tetragonal B2 Fe5 Si1 V2 (P4/mbm, tetragonal) was studied in DFT-r2SCAN, where its average QTAIM atomic volume of V equals 9.1 Å3, its average QTAIM atomic volume of Fe equals 10.7 Å3, its average QTAIM atomic volume of Si equals 10.5 Å3 and its average QTAIM atomic volume of B equals 7.4 Å3.
hexagonal Co6 Ir1 Pt1 (P-6m2, hexagonal) was studied in DFT-r2SCAN, where its average QTAIM atomic volume of Co equals 10.1 Å3, its average QTAIM atomic volume of Ir equals 17.1 Å3 and its average QTAIM atomic volume of Pt equals 17.1 Å3.
Within DFT-r2SCAN, monoclinic Ag1 Al3 La2 (Cm, monoclinic) is found to have an average QTAIM atomic volume of La of 24.4 Å3, an average QTAIM atomic volume of Ag of 27.5 Å3 and an average QTAIM atomic volume of Al of 22.6 Å3.
Within DFT-r2SCAN, orthorhombic Mo1 Nb3 V2 (Cmmm, orthorhombic) is found to have an average QTAIM atomic volume of Nb of 17.3 Å3, an average QTAIM atomic volume of V of 13.6 Å3 and an average QTAIM atomic volume of Mo of 18.9 Å3.
cubic Co1 Rh1 Zn1 Zr1 (F-43m, cubic) was studied in DFT-r2SCAN, where its average QTAIM atomic volume of Zr equals 12.6 Å3, its average QTAIM atomic volume of Co equals 14.3 Å3, its average QTAIM atomic volume of Rh equals 19.2 Å3 and its average QTAIM atomic volume of Zn equals 12.7 Å3.
tetragonal As2 Fe1 Ir1 Sr1 (I-4m2, tetragonal) was studied in DFT-r2SCAN, where its average QTAIM atomic volume of Sr equals 19.1 Å3, its average QTAIM atomic volume of Fe equals 12.1 Å3, its average QTAIM atomic volume of Ir equals 22.1 Å3 and its average QTAIM atomic volume of As equals 23.1 Å3.
Within DFT-r2SCAN, tetragonal Cu1 Sr1 Zn6 (P4/mmm, tetragonal) is found to have an average QTAIM atomic volume of Sr of 19.0 Å3, an average QTAIM atomic volume of Cu of 15.3 Å3 and an average QTAIM atomic volume of Zn of 18.5 Å3.
Within DFT-r2SCAN, orthorhombic Cu5 Sc6 Si1 (Cmmm, orthorhombic) is found to have an average QTAIM atomic volume of Sc of 11.5 Å3, an average QTAIM atomic volume of Cu of 21.9 Å3 and an average QTAIM atomic volume of Si of 26.5 Å3.
Within DFT-r2SCAN, tetragonal Ba1 F8 Sr1 Zn2 (I-4, tetragonal) is found to have an average QTAIM atomic volume of Ba of 23.1 Å3, an average QTAIM atomic volume of Sr of 16.4 Å3, an average QTAIM atomic volume of Zn of 10.5 Å3 and an average QTAIM atomic volume of F of 15.6 Å3.
triclinic Ba1 Cl8 H2 Pd1 (P-1, triclinic) was studied in r2SCAN+rVV10, where its average QTAIM atomic volume of Ba equals 26.6 Å3, its average QTAIM atomic volume of Pd equals 12.5 Å3, its average QTAIM atomic volume of H equals 3.1 Å3 and its average QTAIM atomic volume of Cl equals 27.1 Å3.
Within DFT-r2SCAN, monoclinic Mg1 Se8 V4 (C2/m, monoclinic) is found to have an average QTAIM atomic volume of Mg of 6.0 Å3, an average QTAIM atomic volume of V of 10.1 Å3 and an average QTAIM atomic volume of Se of 28.6 Å3.
rhombohedral Na1 O6 Pt1 Sr3 (R-3c, rhombohedral) was studied in DFT-r2SCAN, where its average QTAIM atomic volume of Na equals 8.0 Å3, its average QTAIM atomic volume of Sr equals 16.3 Å3, its average QTAIM atomic volume of Pt equals 11.5 Å3 and its average QTAIM atomic volume of O equals 14.3 Å3.